Relaxed structures from a DFT study of O on S's site at the perfect screw dislocation in ZnS (F-43m)

They can include metastable forms and reference structures, such as a clean host or a free molecule. Learned potentials proposed many of the starting structures, and made any amorphous part.

The defect in the dipole's cell (OS287Zn288), relaxed in r2SCAN:
576
Lattice="20.1315 -18.6379 1.9058 19.5898 18.6379 -1.9058 0 0 15.2456" pbc="T T T"
Zn 24.973 6.638 -0.654
Zn 13.949 9.658 -0.68
Zn 27.183 9.746 -0.747
S 24.98 8.969 -0.603
S 13.952 11.981 -0.628
S 22.778 5.849 -0.537
Zn 18.361 6.573 -0.528
S 18.365 8.905 -0.537
Zn 20.559 9.703 -0.512
S 20.552 12.034 -0.397
Zn 16.139 12.77 -0.437
Zn 22.745 12.832 -0.433
S 16.108 15.092 -0.195
S 22.7 15.161 -0.208
Zn 18.282 15.901 -0.138
S 1.877 -0.384 0.166
Zn 4.056 0.429 0.216
S 34.962 -0.463 0.337
Zn 37.151 0.341 0.252
Zn 11.921 -2.741 0.397
S 8.47 -0.346 0.407
S 4.028 2.754 0.443
S 29.611 -3.298 0.517
Zn 32.709 3.4 0.631
Zn 6.218 3.545 0.616
S 6.224 5.875 0.664
Zn 29.624 -5.685 0.809
S 32.692 5.75 0.783
S 30.439 2.698 0.884
Zn 8.432 6.626 0.884
Zn 10.634 9.748 0.943
Zn 28.288 6.622 1.022
Zn 9.796 -5.761 1.126
S 10.655 2.686 1.064
S 12.851 5.787 1.119
S 28.288 8.955 1.132
Zn 10.636 0.359 1.155
Zn 29.991 0.493 1.238
S 26.081 5.875 1.244
S 15.058 8.884 1.238
S 7.593 -6.555 1.307
Zn 12.865 3.45 1.268
Zn 26.068 3.556 1.286
Zn 15.055 6.554 1.282
Zn 23.868 9.734 1.322
S 9.809 -3.428 1.359
S 17.285 2.681 1.445
S 19.473 5.812 1.385
Zn 21.667 6.611 1.373
S 21.671 8.942 1.388
Zn 17.254 9.672 1.366
Zn 31.747 -2.718 1.504
O 28.163 -0.22 1.499
S 23.884 2.754 1.463
Zn 19.476 3.481 1.491
S 17.25 12 1.465
S 23.864 12.067 1.452
Zn 19.439 12.8 1.522
Zn 5.293 -2.662 1.633
S 15.132 -0.458 1.568
S 21.732 -0.385 1.736
Zn 17.317 0.351 1.655
Zn 23.898 0.431 1.692
S 19.397 15.127 1.745
Zn 21.579 15.934 1.728
Zn 28.142 -2.177 1.787
S 19.657 -3.514 2.056
Zn 15.256 -2.763 2.071
Zn 21.838 -2.703 2.075
S 5.168 -0.356 2.102
S 38.291 -0.42 2.122
Zn 0.755 0.389 2.092
S 26.248 -3.378 2.177
Zn 19.738 -15.159 2.319
S 17.515 -6.643 2.345
Zn 19.704 -5.842 2.285
S 13.084 -3.557 2.308
Zn 33.761 0.312 2.261
Zn 7.337 0.454 2.315
S 17.544 -15.963 2.369
S 19.741 -12.825 2.427
Zn 21.937 -12.022 2.439
S 21.948 -9.686 2.422
Zn 17.517 -8.975 2.445
S 24.158 -6.538 2.358
Zn 15.309 -12.102 2.529
Zn 24.146 -8.881 2.491
Zn 26.372 -5.753 2.476
S 31.528 -0.512 2.524
S 33.8 2.646 2.516
S 7.333 2.772 2.533
S 15.319 -9.766 2.577
Zn 13.107 -5.872 2.551
S 28.563 -9.674 2.677
S 30.759 -6.554 2.729
Zn 31.611 6.582 2.717
Zn 29.382 3.544 2.843
S 9.54 5.823 2.818
Zn 10.903 -8.917 2.863
Zn 9.537 3.488 2.924
S 29.392 5.854 2.914
S 11.738 8.924 2.88
S 10.903 -6.582 2.985
Zn 11.746 6.589 2.996
S 27.205 2.728 3.145
Zn 13.944 9.673 3.123
Zn 27.183 9.746 3.067
Zn 6.473 -5.784 3.245
Zn 32.966 -5.836 3.152
S 11.808 -0.518 3.214
S 13.97 2.653 3.206
S 16.164 5.779 3.204
Zn 24.974 6.637 3.169
S 24.98 8.968 3.213
S 13.944 12 3.166
Zn 27.219 0.405 3.257
Zn 16.168 3.446 3.329
S 22.777 5.85 3.277
Zn 18.36 6.574 3.284
S 18.364 8.906 3.275
Zn 20.558 9.703 3.302
S 32.955 -3.523 3.385
Zn 8.592 -2.617 3.42
Zn 13.985 0.312 3.425
S 20.59 2.717 3.411
Zn 22.776 3.521 3.367
S 20.552 12.034 3.415
Zn 16.135 12.778 3.369
Zn 22.745 12.832 3.38
S 6.424 -3.447 3.49
Zn 35.122 -2.755 3.627
S 18.442 -0.418 3.594
S 25.037 -0.345 3.591
Zn 20.624 0.391 3.626
S 16.104 15.103 3.61
S 22.701 15.161 3.604
Zn 18.283 15.904 3.671
Zn 18.547 -2.736 3.94
S 16.369 -3.545 3.996
S 22.968 -3.472 4.005
S 1.877 -0.385 3.972
Zn 37.138 0.347 4.047
Zn 4.056 0.427 4.025
Zn 25.142 -2.642 4.081
S 34.938 -0.447 4.117
S 20.855 -15.921 4.212
S 20.824 -6.602 4.202
Zn 16.408 -5.868 4.246
Zn 23.017 -5.803 4.241
Zn 11.921 -2.741 4.208
S 8.471 -0.346 4.217
Zn 16.419 -15.203 4.291
Zn 23.045 -15.118 4.257
S 23.047 -12.786 4.346
Zn 18.622 -12.069 4.337
S 18.631 -9.735 4.347
Zn 20.827 -8.936 4.32
S 4.026 2.751 4.252
S 16.422 -12.866 4.419
S 25.254 -9.66 4.411
S 14.218 -6.653 4.445
S 27.478 -6.54 4.407
S 29.776 -3.478 4.433
Zn 6.216 3.54 4.427
Zn 25.244 -11.994 4.461
Zn 14.218 -8.98 4.495
Zn 32.712 3.448 4.464
S 6.22 5.868 4.474
Zn 27.459 -8.879 4.556
Zn 29.706 -5.757 4.646
Zn 30.471 0.342 4.641
S 32.707 5.785 4.599
S 12.01 -9.721 4.737
S 30.504 2.683 4.674
Zn 8.429 6.614 4.694
Zn 10.64 9.695 4.774
Zn 9.795 -5.76 4.938
S 10.654 2.685 4.875
S 12.849 5.785 4.931
Zn 28.284 6.627 4.854
S 28.286 8.958 4.949
Zn 10.637 0.358 4.967
S 26.09 5.837 5.046
S 15.054 8.888 5.041
S 7.592 -6.555 5.12
Zn 12.864 3.449 5.079
Zn 26.096 3.5 5.087
Zn 15.053 6.557 5.09
Zn 23.867 9.734 5.136
S 9.809 -3.428 5.172
S 28.302 -0.389 5.209
S 19.472 5.813 5.198
Zn 21.666 6.611 5.187
S 21.67 8.942 5.202
Zn 17.251 9.674 5.176
S 17.286 2.682 5.257
S 23.895 2.749 5.27
Zn 19.478 3.482 5.306
S 17.248 12.004 5.271
S 23.862 12.067 5.266
Zn 19.437 12.802 5.332
Zn 31.783 -2.812 5.371
Zn 5.294 -2.663 5.444
S 15.132 -0.456 5.381
S 21.752 -0.383 5.546
Zn 17.318 0.352 5.47
Zn 23.934 0.429 5.499
Zn 21.581 15.936 5.539
S 19.398 15.129 5.554
S 19.664 -3.51 5.865
Zn 15.256 -2.762 5.883
Zn 21.846 -2.702 5.884
S 5.169 -0.357 5.911
S 38.289 -0.415 5.916
Zn 0.755 0.389 5.896
S 26.284 -3.448 6.012
Zn 19.736 -15.161 6.129
Zn 19.709 -5.838 6.095
S 13.085 -3.556 6.12
Zn 28.48 -2.682 6.074
Zn 33.83 0.311 6.103
Zn 7.338 0.452 6.126
S 17.54 -15.959 6.176
S 19.736 -12.828 6.236
Zn 21.932 -12.029 6.249
S 21.939 -9.696 6.232
S 17.519 -6.637 6.155
S 24.135 -6.569 6.165
Zn 15.323 -12.086 6.343
Zn 17.523 -8.968 6.255
Zn 24.137 -8.903 6.3
Zn 26.339 -5.787 6.273
S 33.825 2.655 6.328
S 7.332 2.769 6.344
S 15.326 -9.754 6.388
Zn 13.107 -5.872 6.362
S 31.666 -0.528 6.355
S 28.56 -9.69 6.489
Zn 31.606 6.584 6.535
S 30.786 -6.621 6.581
Zn 29.402 3.488 6.626
S 9.538 5.817 6.631
Zn 10.904 -8.918 6.675
Zn 9.536 3.483 6.736
S 29.4 5.822 6.719
S 11.744 8.902 6.711
S 10.903 -6.583 6.796
Zn 11.746 6.571 6.816
Zn 13.951 9.649 6.942
Zn 27.182 9.746 6.882
Zn 32.979 -5.885 6.987
S 11.808 -0.517 7.027
S 13.969 2.655 7.019
S 27.206 2.741 6.985
S 16.161 5.781 7.014
Zn 24.983 6.62 6.969
S 24.983 8.956 7.02
S 13.959 11.972 6.995
Zn 6.472 -5.784 7.058
Zn 16.167 3.448 7.14
S 22.782 5.844 7.087
Zn 18.358 6.576 7.096
S 18.36 8.908 7.086
Zn 20.555 9.705 7.113
S 32.977 -3.571 7.24
Zn 8.59 -2.618 7.233
Zn 13.985 0.314 7.237
Zn 27.221 0.415 7.171
S 20.598 2.716 7.222
Zn 22.788 3.515 7.178
S 20.547 12.036 7.228
Zn 16.144 12.768 7.186
Zn 22.741 12.833 7.193
S 6.421 -3.447 7.304
S 18.451 -0.417 7.404
S 25.04 -0.364 7.415
Zn 20.638 0.388 7.435
S 16.119 15.09 7.429
S 22.696 15.163 7.419
Zn 35.138 -2.761 7.451
Zn 18.292 15.903 7.486
Zn 18.55 -2.735 7.749
S 16.371 -3.543 7.806
S 22.968 -3.478 7.814
S 1.88 -0.382 7.777
Zn 4.059 0.428 7.834
Zn 25.156 -2.673 7.874
S 35.001 -0.457 7.943
Zn 37.182 0.353 7.862
S 20.855 -15.921 8.021
S 20.82 -6.603 8.013
Zn 23.014 -5.807 8.048
Zn 11.921 -2.741 8.019
S 8.469 -0.347 8.031
Zn 16.432 -15.192 8.108
Zn 23.046 -15.12 8.067
Zn 20.827 -8.935 8.131
Zn 16.409 -5.866 8.057
S 4.027 2.752 8.064
S 16.431 -12.857 8.232
S 23.045 -12.789 8.157
Zn 18.628 -12.065 8.15
S 18.632 -9.732 8.159
S 25.25 -9.668 8.222
S 27.457 -6.558 8.213
S 29.682 -3.444 8.179
Zn 6.217 3.54 8.238
Zn 25.243 -12.001 8.272
Zn 14.218 -8.978 8.308
S 14.219 -6.65 8.256
Zn 32.724 3.447 8.27
S 6.221 5.868 8.287
Zn 27.457 -8.894 8.366
Zn 29.667 -5.769 8.416
Zn 30.51 0.351 8.373
S 32.711 5.786 8.411
S 30.516 2.684 8.482
Zn 8.43 6.615 8.507
S 12.01 -9.719 8.551
Zn 10.633 9.714 8.579
Zn 9.795 -5.762 8.749
S 10.653 2.685 8.688
Zn 28.294 6.614 8.655
Zn 10.635 0.357 8.779
S 12.848 5.784 8.754
S 28.29 8.949 8.758
S 7.592 -6.556 8.932
Zn 12.863 3.448 8.895
Zn 26.095 3.517 8.907
S 26.091 5.849 8.863
Zn 15.054 6.551 8.907
S 15.056 8.88 8.864
Zn 23.869 9.729 8.942
S 9.809 -3.429 8.983
S 19.474 5.811 9.007
Zn 21.669 6.608 8.995
S 21.671 8.94 9.01
Zn 17.251 9.671 8.992
Zn 31.787 -2.745 9.131
S 28.334 -0.352 9.119
S 17.288 2.682 9.067
S 23.901 2.743 9.085
Zn 19.481 3.48 9.114
S 17.245 12 9.094
S 23.863 12.063 9.074
Zn 19.433 12.802 9.149
S 15.136 -0.455 9.192
Zn 5.29 -2.662 9.258
Zn 17.324 0.352 9.28
Zn 23.944 0.419 9.316
S 21.758 -0.384 9.363
S 19.391 15.129 9.378
Zn 21.574 15.937 9.356
S 19.663 -3.51 9.675
Zn 15.256 -2.761 9.693
Zn 21.847 -2.704 9.688
S 5.165 -0.355 9.725
S 38.319 -0.416 9.73
Zn 0.776 0.393 9.71
S 26.28 -3.45 9.826
Zn 19.746 -15.156 9.942
Zn 19.707 -5.838 9.905
S 13.085 -3.555 9.931
Zn 28.46 -2.634 9.912
Zn 33.852 0.302 9.9
Zn 7.336 0.454 9.939
S 17.554 -15.955 9.99
S 19.741 -12.824 10.049
S 21.939 -9.695 10.044
S 17.517 -6.636 9.967
S 24.131 -6.57 9.976
Zn 21.936 -12.028 10.061
Zn 17.523 -8.967 10.067
Zn 24.137 -8.903 10.11
Zn 26.333 -5.786 10.082
S 31.682 -0.526 10.111
S 33.83 2.649 10.139
Zn 15.325 -12.084 10.156
S 15.326 -9.752 10.2
Zn 13.107 -5.871 10.174
S 7.332 2.772 10.157
S 28.558 -9.688 10.302
Zn 31.608 6.582 10.344
S 30.767 -6.594 10.369
Zn 29.407 3.481 10.431
S 9.537 5.824 10.445
Zn 10.903 -8.917 10.488
Zn 9.536 3.488 10.549
S 29.402 5.818 10.529
S 11.732 8.929 10.526
S 10.904 -6.582 10.609
Zn 11.742 6.592 10.63
Zn 27.184 9.743 10.689
Zn 32.973 -5.889 10.79
S 11.807 -0.518 10.838
S 13.97 2.653 10.831
S 27.204 2.758 10.814
S 16.165 5.778 10.828
Zn 24.981 6.626 10.782
S 24.982 8.96 10.831
Zn 13.946 9.656 10.756
S 13.941 11.98 10.812
Zn 6.471 -5.784 10.869
S 22.782 5.843 10.897
Zn 18.361 6.573 10.906
S 18.364 8.904 10.898
Zn 20.558 9.703 10.923
S 32.969 -3.578 11.011
Zn 8.591 -2.618 11.044
Zn 13.985 0.311 11.047
S 20.597 2.715 11.033
Zn 16.168 3.445 10.951
Zn 22.787 3.513 10.985
S 20.552 12.034 11.038
Zn 16.13 12.771 11.003
Zn 22.744 12.832 11.001
S 6.422 -3.447 11.114
Zn 27.237 0.44 11.061
S 18.455 -0.416 11.217
S 25.056 -0.359 11.245
Zn 20.645 0.388 11.249
S 22.699 15.162 11.228
Zn 35.134 -2.769 11.255
S 16.087 15.093 11.256
Zn 18.266 15.901 11.306
S 16.369 -3.543 11.617
S 22.963 -3.476 11.624
Zn 18.546 -2.735 11.556
S 1.879 -0.382 11.6
Zn 25.148 -2.671 11.68
S 35.032 -0.465 11.732
Zn 4.058 0.429 11.651
Zn 37.202 0.353 11.667
S 20.862 -15.918 11.835
S 20.818 -6.603 11.825
Zn 11.921 -2.741 11.831
S 8.469 -0.346 11.842
Zn 16.436 -15.195 11.92
Zn 23.051 -15.117 11.88
Zn 20.827 -8.935 11.943
Zn 16.409 -5.867 11.869
Zn 23.011 -5.806 11.857
S 29.677 -3.427 11.933
S 4.029 2.755 11.878
S 16.433 -12.859 12.044
S 23.048 -12.787 11.97
Zn 18.629 -12.065 11.962
S 18.632 -9.731 11.971
S 25.248 -9.666 12.034
S 27.449 -6.554 12.024
Zn 25.245 -11.998 12.084
Zn 14.218 -8.978 12.12
S 14.218 -6.651 12.068
Zn 32.726 3.441 12.08
Zn 6.218 3.545 12.052
S 6.223 5.875 12.1
Zn 27.454 -8.891 12.179
Zn 29.651 -5.751 12.212
Zn 30.558 0.348 12.212
S 32.711 5.78 12.221
S 30.514 2.68 12.296
Zn 8.431 6.626 12.32
S 12.01 -9.72 12.362
Zn 10.623 9.757 12.395
S 10.654 2.686 12.499
Zn 28.291 6.615 12.459
Zn 9.795 -5.762 12.56
Zn 10.635 0.359 12.59
S 12.85 5.787 12.559
S 28.289 8.949 12.568
S 7.592 -6.558 12.742
Zn 12.864 3.45 12.703
Zn 26.082 3.524 12.724
S 26.087 5.854 12.679
Zn 15.056 6.552 12.717
S 15.058 8.882 12.673
S 9.809 -3.429 12.794
S 19.474 5.812 12.818
Zn 21.668 6.609 12.803
S 21.672 8.941 12.821
Zn 17.254 9.67 12.801
Zn 23.868 9.734 12.752
Zn 31.841 -2.717 12.89
S 17.287 2.68 12.878
S 23.894 2.745 12.901
Zn 19.478 3.481 12.923
S 17.249 11.998 12.899
S 23.864 12.067 12.884
S 15.132 -0.458 13.002
S 28.355 -0.307 13.03
Zn 19.437 12.8 12.957
Zn 5.292 -2.661 13.068
Zn 17.318 0.351 13.087
Zn 23.963 0.424 13.139
S 21.771 -0.379 13.181
S 19.396 15.127 13.181
Zn 21.577 15.935 13.163
S 19.654 -3.511 13.484
Zn 15.256 -2.763 13.505
Zn 21.83 -2.7 13.489
S 5.167 -0.355 13.538
Zn 0.759 0.389 13.53
S 26.278 -3.438 13.634
Zn 28.454 -2.591 13.641
S 38.296 -0.418 13.561
Zn 19.708 -5.839 13.718
S 13.084 -3.557 13.743
Zn 33.853 0.262 13.672
S 17.556 -15.956 13.803
Zn 19.747 -15.155 13.754
S 17.517 -6.638 13.779
S 24.129 -6.565 13.787
Zn 7.337 0.455 13.75
S 19.742 -12.823 13.862
Zn 21.937 -12.026 13.873
S 21.94 -9.693 13.857
Zn 17.523 -8.969 13.879
Zn 24.138 -8.899 13.922
Zn 26.327 -5.774 13.888
S 31.743 -0.607 13.857
S 33.821 2.622 13.945
Zn 15.325 -12.087 13.966
S 15.326 -9.755 14.012
Zn 13.106 -5.872 13.986
S 7.333 2.774 13.968
S 28.557 -9.673 14.116
S 30.736 -6.537 14.195
Zn 29.373 3.487 14.222
Zn 31.605 6.577 14.151
Zn 10.903 -8.919 14.298
S 9.539 5.826 14.254
S 29.396 5.818 14.338
S 11.738 8.928 14.319
S 10.903 -6.584 14.42
Zn 9.537 3.49 14.359
Zn 11.744 6.593 14.434
Zn 32.962 -5.88 14.614
S 11.808 -0.517 14.648
S 13.97 2.653 14.641
S 27.186 2.756 14.638
S 16.165 5.779 14.639
Zn 6.473 -5.784 14.679
S 20.59 2.717 14.843
Zn 16.168 3.445 14.762
Zn 22.777 3.521 14.797
S 32.917 -3.579 14.86
S 6.423 -3.447 14.925
Zn 8.592 -2.617 14.854
Zn 13.985 0.312 14.858
S 18.444 -0.419 15.024
Zn 20.625 0.39 15.049
Zn 27.253 0.449 14.983
Zn 35.083 -2.775 15.09
S 25.074 -0.354 15.087
S 16.369 -3.546 15.43
S 22.93 -3.481 15.429
Zn 18.547 -2.737 15.372
Zn 25.088 -2.672 15.463
S 20.859 -15.92 15.648
S 20.82 -6.605 15.639
Zn 16.423 -15.204 15.73
Zn 23.048 -15.116 15.693
Zn 16.407 -5.869 15.681
Zn 23.014 -5.811 15.675
S 23.049 -12.783 15.782
Zn 18.625 -12.069 15.774
S 18.631 -9.735 15.783
S 25.253 -9.653 15.847
Zn 20.826 -8.937 15.756
S 27.448 -6.527 15.835
S 16.428 -12.866 15.855
Zn 25.246 -11.989 15.897
Zn 14.216 -8.982 15.931
S 14.217 -6.654 15.88
Zn 27.458 -8.874 15.995
S 12.008 -9.726 16.174
